Q: What does r2SCAN+rVV10 give for the (100) surface of AgGaSe2 (Pmn21) (ending in AgGaSe2 over AgGaSe2)?
A: The surface energy per unit area is 0.29 J/m².

Task: estimate the r2SCAN meta-GGA result for the (0001) surface plane of trigonal lanthanum trifluoride (top layer 3 F, then F).
Answer: surface energy per unit area 0.57 J/m²

Q: What does r2SCAN meta-GGA give for the (110) surface of YPd3S4 (Pm-3n) (ending in half a plane of PdS2 over Pd)?
A: The surface energy per unit area is 0.92 J/m².

Q: What does r2SCAN meta-GGA give for the (100) surface plane of ZrNi2 (No. 227) (top layer a half-occupied layer of Zr, then 2 Ni)?
A: The surface energy per unit area is 2.05 J/m².

Task: estimate the r2SCAN meta-GGA result for the (10-1) surface plane of double perovskite Ca2AlTaO6 (top layer 2 O, then O).
Answer: surface energy per unit area 1.62 J/m²

Q: What does r2SCAN meta-GGA give for the (110) surface plane of Y3HfAs4 (No. 65) (top layer a half-occupied layer of Y, then 2 As)?
A: The surface energy per unit area is 1.75 J/m².

Task: estimate the r2SCAN meta-GGA result for the (110) surface of BaCa(O2)2 (P-1) (ending in O over O and BaCa).
Answer: surface energy per unit area 0.36 J/m²

Task: estimate the r2SCAN meta-GGA result for the (100) surface of Zr2Au2In (P4/mbm) (ending in half a plane of In over Au).
Answer: surface energy per unit area 1.53 J/m²

Task: estimate the r2SCAN meta-GGA result for the (102) surface plane of EuBi2O4I (No. 123) (top layer O, then O and EuBi2I).
Answer: surface energy per unit area 0.53 J/m²

Q: What does r2SCAN meta-GGA give for the (011) surface plane of calcium cyanamide (No. 62) (top layer N, then CaC)?
A: The surface energy per unit area is 0.52 J/m².

Task: estimate the r2SCAN meta-GGA result for the (11-20) surface plane of magnesium zirconate (No. 161) (top layer a half-occupied layer of O, then O, a half-occupied layer of O and Mg2Zr2).
Answer: surface energy per unit area 1.69 J/m²

Task: estimate the r2SCAN meta-GGA result for the (111) surface plane of dicobalt boride (No. 70) (top layer Co, then 2 Co).
Answer: surface energy per unit area 2.87 J/m²

Task: estimate the r2SCAN meta-GGA result for the (110) surface plane of TbCr4Al8 (No. 139) (top layer a half-occupied layer of Cr, then 2 Al).
Answer: surface energy per unit area 1.78 J/m²

Task: estimate the r2SCAN meta-GGA result for the (10-10) surface plane of K3Ta3O6(BO3)2 (No. 189) (top layer a half-occupied layer of O, then K).
Answer: surface energy per unit area 1.13 J/m²

Q: What does r2SCAN meta-GGA give for the (001) surface plane of FeCuSb (No. 129) (top layer Sb, then Cu)?
A: The surface energy per unit area is 0.46 J/m².

Task: estimate the r2SCAN meta-GGA result for the (100) surface plane of Gd2Ti4O11 (No. 15) (top layer O, then Gd).
Answer: surface energy per unit area 1.01 J/m²

Q: What does r2SCAN meta-GGA give for the (11-21) surface plane of LaRh3Ga2 (No. 191) (top layer a half-occupied layer of Rh, then LaRh2Ga2)?
A: The surface energy per unit area is 1.56 J/m².

Q: What does r2SCAN meta-GGA give for the (101) surface plane of alpha-ThSi2-type lanthanum disilicide (No. 141) (top layer La, then Si)?
A: The surface energy per unit area is 0.98 J/m².

Q: What does r2SCAN meta-GGA give for the (10-11) surface of PuS (R-3m) (ending in half a plane of S over Pu)?
A: The surface energy per unit area is 1.44 J/m².

Task: estimate the r2SCAN+rVV10 result for the (100) surface plane of Sc5Te4 (No. 87) (top layer Te, then Sc).
Answer: surface energy per unit area 0.68 J/m²

Q: What does r2SCAN+rVV10 give for the (001) surface plane of C9H10AgNO3 (No. 4) (top layer H, then H and C)?
A: The surface energy per unit area is 0.12 J/m².

Task: estimate the r2SCAN meta-GGA result for the (100) surface plane of Sc6CN2 (No. 12) (top layer ScN, then Sc).
Answer: surface energy per unit area 1.28 J/m²

Q: What does r2SCAN meta-GGA give for the (010) surface plane of Zr2Al3 (No. 43) (top layer a half-occupied layer of Al, then Zr)?
A: The surface energy per unit area is 2.07 J/m².

Task: estimate the r2SCAN meta-GGA result for the (100) surface plane of FeCo3 (No. 123) (top layer a half-occupied layer of Co, then FeCo).
Answer: surface energy per unit area 2.71 J/m²

Task: estimate the r2SCAN meta-GGA result for the (20-1) surface plane of Cu2ZrTe2S (No. 12) (top layer TeS, then Zr).
Answer: surface energy per unit area 0.19 J/m²

Task: estimate the r2SCAN meta-GGA result for the (20-1) surface plane of Mg5Rh (No. 12) (top layer a half-occupied layer of Mg, then Mg and Mg).
Answer: surface energy per unit area 0.83 J/m²

Task: estimate the r2SCAN+rVV10 result for the (101) surface plane of NdScSb (No. 139) (top layer a half-occupied layer of Sc, then Nd).
Answer: surface energy per unit area 1.34 J/m²

Q: What does r2SCAN meta-GGA give for the (10-11) surface plane of D019 Ti3Ga (top layer TiGa, then 2 Ti)?
A: The surface energy per unit area is 2.19 J/m².

Q: What does r2SCAN meta-GGA give for the (001) surface plane of BeSnAsP (No. 24) (top layer a half-occupied layer of As, then BeSn)?
A: The surface energy per unit area is 0.92 J/m².

Task: estimate the r2SCAN meta-GGA result for the (101) surface of CaCrO4 (I41/amd) (ending in O over Cr, O and 2 O).
Answer: surface energy per unit area 0.69 J/m²

Q: What does r2SCAN+U give for the (10-1) surface plane of YCo3O6 (No. 12) (top layer 3 O, then YCo3)?
A: The surface energy per unit area is 1.47 J/m².

Q: What does r2SCAN+rVV10 give for the (116) surface of AgIn2AsS2 (I-4m2) (ending in AgIn2AsS2 over AgIn2AsS2)?
A: The surface energy per unit area is 0.57 J/m².